Ge2SnSiO8 (P1, no. 1), superlattice with 1/1 periodicity; DFT-PBE; hole effective mass (harmonic mean over directions): 3.487 m0
Cd3Zn3S2Se2Te2 (Pm, no. 6), superlattice with 1/1 periodicity; DFT-PBE; formation energy: -0.58 eV per atom
PtPdSi2 (Pmn2_1, no. 31), superlattice with 2/2 periodicity; DFT-PBEsol; crystal density: 10.08 g/cm³; average nearest-neighbour interatomic distance: 2.427 Å; unit-cell edge length a: 3.542 Å; b: 11.14 Å; unit cell dimension c: 5.975 Å; average nearest-neighbor distance around Pd (CN = 10): 2.651 Å
zirconium mononitride (ZrN) (P6_3/mmc, no. 194); DFT-PBEsol; unit-cell edge length a: 3.165 Å; unit cell dimension c: 5.441 Å; crystal density: 7.404 g/cm³; average nearest-neighbour interatomic distance: 2.278 Å; average nearest-neighbor distance around N (CN = 6): 2.278 Å [lab value: ZrN (B1, Fm-3m): density 7.3 g/cm³ (X-ray)]
Pd4SiGe3 (Pm, no. 6); DFT-r2SCAN; average nearest-neighbor distance around Pd (CN = 10): 2.723 Å
In2GaAlAs4 (Cm); DFT-PBEsol; volume per atom: 25.4 Å3/atom
ZnMgTe2 (P-4m2, no. 115); mBJ; hole effective mass (harmonic mean over directions): 0.421 m0
cubic strontium hafnate; DFT-PBEsol; crystal density: 7.591 g/cm³; average nearest-neighbour interatomic distance: 2.218 Å; unit-cell edge length a: 4.096 Å; average nearest-neighbor distance around Hf (CN = 6): 2.048 Å [lab value: a = 4.08 Å (perovskite, cubic perovskite cell); SrHfO3 (perovskite): density 7.74 g/cm³ (from unit-cell volume)]
GaAlN2 (P3m1, no. 156), superlattice with 1/1 periodicity; GW (G0W0@PBE); theoretical bandgap energy: 3.87 eV
PtClBr, atomically thin sheet, parallel bilayer, Br-on-Br stacking; PBE+D3(BJ) (remark: doubtful); WF: 5.25 eV
Ni3Co3RuFe (Pmm2, no. 25), superlattice with 2/2 periodicity; DFT-PBE; formation energy: 0.05 eV per atom
B2S2Te, atomically thin sheet, parallel-stacked bilayer with S directly above non-interfacial S; PBE+D3(BJ); unit-cell edge length a: 3.098 Å; average nearest-neighbour interatomic distance: 2.043 Å; geometric thickness (center to center of the outermost atoms): 16.07 Å; spacing d between monolayer centers in the bilayer: 9.586 Å
Sc2YLaO6 (P-3m1, no. 164), superlattice with 1/1 periodicity; DFT-PBE; theoretical bandgap energy: 3.26 eV
Ni2PtPdFe4 (P4/mmm, no. 123), superlattice with 2/2 periodicity; DFT-PBEsol; net magnetization: 1.62 Bohr magnetons per atom
BiSbSeTe2, sheet, two layers, turned 180°, Te over Se; PBE+D3(BJ); theoretical bandgap energy: 0.46 eV
Ta2CN (P-62m, no. 189), superlattice with 2/2 periodicity; DFT-PBE; electronic density of states near the Fermi level (within about 0.4 eV): 0.311 states/eV per atom
BaAl2PbSi (P3m1); MACE-MPA-0 (machine-learned potential); elastic stiffness constant C11: 61.57 GPa; elastic stiffness constant C12: 25.17 GPa; elastic stiffness constant C13: 31.10 GPa; elastic stiffness constant C33: 52.62 GPa; elastic stiffness constant C44: -2.56 GPa; highest zone-center phonon frequency of the computed cell: 332.1 cm⁻¹
ZrNbN2 (C2/m); WC; theoretical bandgap energy: 0.00 eV
AlMgIr2Y2 (Pmma, no. 51), superlattice with 2/2 periodicity; DFT-PBEsol; crystal density: 9.154 g/cm³; average nearest-neighbour interatomic distance: 2.763 Å; unit-cell edge length a: 5.695 Å; b: 5.390 Å; unit cell dimension c: 14.51 Å; average nearest-neighbor distance around Al (CN = 6): 2.655 Å
PtNiZn2 (Pmmm); MACE-MPA-0 (machine-learned potential); bulk elastic modulus: 151 GPa
PdPtTe2Se2 (P2, no. 3), superlattice with 2/2 periodicity; rSCAN (remark: doubtful: it includes the strain energy of another functional's geometry); formation energy: -0.34 eV per atom
SnInCuAg5 (Pmm2, no. 25), superlattice with 1/1 periodicity; PET-MAD-S 1.6 (machine-learned potential); VRH shear modulus G: 24.01 GPa; VRH Young's modulus: 65.67 GPa; highest zone-center phonon frequency of the computed cell: 164.4 cm⁻¹
PbAg (P4/mmm, no. 123), superlattice with 3/3 periodicity; PET-OMat-S (machine-learned potential) (remark: doubtful: it relaxed to a cell whose proportions differ from the given one's by over 8%); formation energy: 0.03 eV per atom
FeCoPt3PdNi2 (Pmm2), 1 + 1 superlattice; EAM (force field); bulk elastic modulus: 209 GPa